- a-In–Ga–Zn–O with cation ratio In:Ga:Zn = 3:1:1, H atom (neighbours In at 1.90 Å (which has 5 O), In at 2.00 Å (5 O); nearest O at 2.51 and 2.57 Å) at interstitial H (charge -1; as H on metal; nearest metals In at 1.9 Å, In at 2.0 Å, Zn at 2.7 Å, Ga at 2.9 Å and In at 3.4 Å): HSE06 on r2SCAN geometries (remark: such values missed their lab check, which had only other elements; a learned potential made the glass; usually not the lowest form at this charge) ²H NMR quadrupolar coupling parameter C_Q 0.038 MHz, asymmetry parameter η of the electric field gradient tensor 0.64
- non-crystalline In-Ga oxide of metal composition In:Ga = 3:1, H atom (neighbours Ga at 1.69 Å (which has 4 O), In at 2.01 Å (5 O); nearest O at 2.37 and 2.47 Å) at interstitial H (charge -1; as H on metal; nearest metals Ga at 1.7 Å, In at 2.0 Å, Ga at 2.6 Å, In at 3.6 Å and Ga at 3.7 Å): HSE06 on r2SCAN geometries (remark: such values missed their lab check, which had only other elements; a learned potential made the glass; usually not the lowest form at this charge) ²H NMR quadrupolar coupling parameter C_Q 0.050 MHz, asymmetry parameter η of the electric field gradient tensor 0.40
- non-crystalline In-Zn oxide of metal composition In:Zn = 2:1, H atom (neighbours Zn at 1.70 Å (which has 3 O), In at 2.15 Å (5 O); nearest O at 2.58 and 2.64 Å; H at 1.70 Å) at two interstitial H from a split H2 (charge 0; as one H on metal and a hydroxyl; the metals nearest to either H are Zn at 1.7 Å, In at 2.1 Å, In at 2.6 Å, In at 2.8 Å and In at 2.9 Å): LAK on r2SCAN geometries (remark: such values missed their lab check, which had only other elements; a learned potential made the glass) ²H NMR quadrupolar coupling parameter C_Q 0.034 MHz, asymmetry parameter η of the electric field gradient tensor 0.58
- a-In–Ga–Zn–O with cation ratio In:Ga:Zn = 3:2:1, H atom (neighbours Ga at 1.59 Å (which has 4 O), Ga at 1.96 Å (3 O); nearest O at 2.49 and 2.53 Å) at an O vacancy holding one H (charge -1; as H on metal; the missing O was bonded to 2 In and 2 Ga; nearest metals Ga at 1.6 Å, In at 2.1 Å, Ga at 2.2 Å, In at 2.8 Å and Zn at 3.4 Å): r2SCAN (remark: such values missed their lab check, which had only other elements; a learned potential made the glass; it may ionize in a larger cell; metals trap two of the electrons, and in HSE06 such forms are almost never as stable as charge +1) ²H NMR quadrupolar coupling parameter C_Q 0.077 MHz, asymmetry parameter η of the electric field gradient tensor 0.18
- non-crystalline In-Zn oxide of metal composition In:Zn = 1:3, H atom (neighbours Zn at 1.70 Å (which has 3 O), Zn at 1.89 Å (2 O); nearest O at 2.78 and 2.85 Å) at an O vacancy holding one H (charge -1; as H on metal; the missing O was bonded to 1 In and 3 Zn; nearest metals Zn at 1.5 Å, Zn at 1.9 Å, In at 2.2 Å, Zn at 2.7 Å and Zn at 2.9 Å): LAK on r2SCAN geometries (remark: such values missed their lab check, which had only other elements; a learned potential made the glass; it may ionize in a larger cell; metals trap two of the electrons, and in HSE06 such forms are almost never as stable as charge +1) ²H NMR quadrupolar coupling parameter C_Q 0.054 MHz, asymmetry parameter η of the electric field gradient tensor 0.20
- non-crystalline In-Zn oxide of metal composition In:Zn = 1:2, H atom (neighbours Zn at 1.69 Å (which has 4 O), Zn at 1.71 Å (3 O), Zn at 2.15 Å (4 O); nearest O at 2.67 and 2.73 Å) at an O vacancy holding one H (charge +1; as H on metal; the missing O was bonded to 1 In and 3 Zn; nearest metals Zn at 1.7 Å, Zn at 2.0 Å, Zn at 2.3 Å, In at 2.8 Å and In at 3.1 Å): r2SCAN (remark: such values missed their lab check, which had only other elements; a learned potential made the glass; includes a lasting rearrangement of the glass; the sign means little, as η is near 1) ²H NMR quadrupolar coupling parameter C_Q -0.043 MHz, asymmetry parameter η of the electric field gradient tensor 0.94